DFT results

HSE06 run on theta-aluminium oxide (C2/m), nearest-neighbor Hf(Al)–Si(Al) pair, charge -1, spin 1/2, on the Al site with 4 O at a mean 1.77 Å and the Al site with 6 O at a mean 1.93 Å, about Cs symmetry, nucleus: O with 2 Al at 1.76 to 1.78 Å and 1 Hf at 2.04 Å, 2.04 Å from the atom with the most spin, mean of 2 alike finished: p-projected spin magnetization within the atom's PAW sphere = 0.029 electrons
HSE06 run on β-Ga2O3 (C2/m), Be on Ga's site next to interstitial H, charge +1, spin 1/2, on the Ga site with 4 O at a mean 1.84 Å, about C1 symmetry, nucleus: O with 1 Be at 1.73 Å and 2 Ga at 1.93 to 2.11 Å, with the most spin finished: p-projected spin magnetization within the atom's PAW sphere = 0.609 electrons
HSE06 run on monoclinic hafnium dioxide (P2_1/c), nearest-neighbor In(Hf)–Cu(i) pair, charge +1, spin 1/2, about C1 symmetry, nucleus: O with 1 Cu at 1.93 Å and 3 Hf at 2.15 to 2.21 Å, 1.93 Å from the atom with the most spin finished: p-projected spin magnetization within the atom's PAW sphere = 0.074 electrons
HSE06 run on h-BN (P63/mmc), C on B's site next to a vacancy of N, at the measured lattice, charge +1, spin 1/2, about C2v symmetry, nucleus: N with 1 C at 1.32 Å and 2 B at 1.48 to 1.50 Å, 1.32 Å from the atom with the most spin, mean of 2 alike finished: p-projected spin magnetization within the atom's PAW sphere = 0.009 electrons
HSE06 run on monoclinic ZrO2 (P21/c), Li on Zr's site, charge -2, spin 1/2, about C1 symmetry, nucleus: O with 3 Zr at 2.03 to 2.18 Å, 2.85 Å from the atom with the most spin (remark: this charge is never the stable one) finished: p-projected spin magnetization within the atom's PAW sphere = 0.027 electrons
HSE06 run on gallium mononitride, nearest-neighbor Zn(Ga)–V(Ga) pair, charge -1, spin 3/2, about C1 symmetry, nucleus: N with 3 Ga at 1.93 Å, 3.6 Å from the atom with the most spin finished: p-projected spin magnetization within the atom's PAW sphere = 0.530 electrons
HSE06 run on bixbyite indium sesquioxide, Ir(In) defect, charge +3, spin 3/2, on the In site with 6 O at a mean 2.18 Å, about S6 symmetry, nucleus: O with 4 In at 2.09 to 2.29 Å, 4.02 Å from the atom with the most spin, mean of 6 alike finished: p-projected spin magnetization within the atom's PAW sphere = 0.033 electrons